Computed values

Q: What does DFT-LDA give for tetradymite-type Sb2SeTe2 (space group R-3m, #166) (+6.75% shear deformation between [1-100] and [0001])?
A: The E_strained − E_unstrained is 8.832 meV/atom and the shearing stress is 1.080 GPa.

Task: estimate the bond-order (force field) result for ordered Cd0.25Zn0.75Te (space group R3m, #160) (+4.5% uniaxial deformation along [11-20]).
Answer: E_strained − E_unstrained 7.505 meV/atom and uniaxial stress (tension positive) 1.963 GPa